## hydroxylated monoclinic HfO2(-111), with 2.3 terminal OH and 2.3 bridging OH per nm², C atom (bonded to 3 H and Ga; C-Ga 1.99 Å; one of 2 alike) of intact adsorbed GaMe3, coverage 0.76 per nm²
r2SCAN ΔSCF on r2SCAN+rVV10 geometries results
remark: not checked against measurements
C 1s XPS chemical shift vs. gas-phase Ga(CH3)3 (C bonded to 3 H and Ga): -1.23 eV
initial-state part of the C 1s shift (relative to C bonded to 3 H and Ga in gaseous GaMe3): 0.09 eV
final-state (screening) part of the C 1s shift (relative to C bonded to 3 H and Ga in gaseous GaMe3): -1.32 eV